## CH₂CHC* → CHCHC* + H* on the Al-terminated D0₂₃ ZrAl₃(110) surface
harmonic transition-state theory on rev-vdW-DF2 results
remark: this method missed its lab check on barriers
log10 of the forward rate constant in s⁻¹ at 200 °C: 0.3
log10 of the forward rate constant in s⁻¹ at 300 °C: 2.5
log10 of the forward rate constant in s⁻¹ at 400 °C: 4.1
300 °C reverse rate constant per site at unit coverages, log10(k/s⁻¹): 2.2